Calculated properties

NaAlCrF6 [Imma] by r²SCAN+U → Curie Weiss temperature 27 K